Computed values

AlHBr* → AlBr* + H* on the Al-terminated D0₂₃ ZrAl$_{3}$(110) surface | rev-vdW-DF2 | TS Al···H distance (bond cleavage) 3.21 Å | magnitude of the TS imaginary frequency with the slab atoms held fixed 277 cm-1 | transition-state net Bader charge of the adsorbate -0.95 e | zero-point energy contribution to the forward activation barrier -0.06 eV
H atom transfer from adsorbed AlHCl2 to the Al-terminated NiAl(100) surface, leaving AlCl2* | rev-vdW-DF2 | TS Al···H distance (bond cleavage) 3.02 Å | magnitude of the TS imaginary frequency with the slab atoms held fixed 45 cm-1 | transition-state net Bader charge of the adsorbate -1.48 e | zero-point energy contribution to the forward activation barrier -0.02 eV